Calculated properties

LAK on r2SCAN geometries gives the 24 In atoms in non-crystalline In–Ga–Zn oxide with [In]:[Ga]:[Zn] = 2:3:1 (quenched sample no. 5, free of defects) (remark: such values missed their lab check, which had only other elements; a learned potential made the glass) a mean abs(C_Q) of In-115 over all sites of 197 MHz, an average magnitude of C_Q(¹¹⁵In) for the 8 In atoms bonded to 5 O of 200 MHz and an average magnitude of C_Q(¹¹⁵In) for the 16 In atoms bonded to 6 O of 195 MHz.
r2SCAN with semicore states gives the 60 In atoms in amorphous indium zinc oxide with an atomic In:Zn ratio of 5:1 (quenched sample no. 4, free of defects) (remark: such values missed their lab check, which had only other elements; a learned potential made the glass) a mean abs(C_Q) of In-115 over all sites of 204 MHz, an average magnitude of C_Q(¹¹⁵In) for the 3 In atoms bonded to 4 O of 274 MHz, an average magnitude of C_Q(¹¹⁵In) for the 22 In atoms bonded to 5 O of 226 MHz and an average magnitude of C_Q(¹¹⁵In) for the 35 In atoms bonded to 6 O of 183 MHz.